First-principles data

r²SCAN+rVV10 predicts that a polar Pca2_1 ZrO2(111) slab between the (0001) faces of two ruthenium electrodes shorted together (6 cation planes thick, hcp Ru strained to fit the film, abrupt single-domain model, polarization counted from cubic fluorite, with 1/2 N added for each outermost cation at its top interface, polarized away from the top interface, at the interface that the polarization points away from) (remark: not checked against measurements) has a maximum O–cation rumpling at the film's termination (positive for O outward) of 1.35 Å.

r²SCAN+rVV10 predicts that a shorted FeCAP made of (001)-oriented Pca21 ZrO2 and (111)-oriented, titanium-terminated TiN electrodes (8 cation planes thick, rock-salt TiN strained to fit the film, abrupt single-domain model, polarization counted from cubic fluorite, with 1/2 O removed and 1/2 N added for each outermost cation at its top interface, polarized toward the top interface, at the interface that the polarization points toward) (remark: not checked against measurements; the film reconstructed here) has a maximum O–cation rumpling at the film's termination (positive for O outward) of 1.56 Å.

r²SCAN+rVV10 gives a shorted capacitor of wurtzite Al0.67Sc0.33N (0001) between Mo(110) electrodes (8 cation planes thick, ordered alloy with zigzag chains of the rarer cation, bcc Mo strained to fit the film, abrupt single-domain model, with 1/3 N removed and 1/3 O added for each outermost cation at its top interface, polarized away from the top interface, at the interface that the polarization points away from) (remark: not checked against measurements) a maximum O–cation rumpling at the film's termination (positive for O outward) of 0.37 Å.